GaSb at a strain of +1.5%
functional: golden rule with model ε(q) on k·p from HSE with spin-orbit coupling, exact exchange interpolated by composition
log₁₀ C_eeh (direct): -28.91 cm⁶/s